DFT results

Task: estimate the PET-MAD-S 1.6 (machine-learned potential) result for KC2S2 (I4/mmm).
Answer: volume 24 Å³ per atom

Q: What does HSE06+D3(BJ) give for HfZrSnS6 (R3)?
A: The volume is 22 Å³ per atom.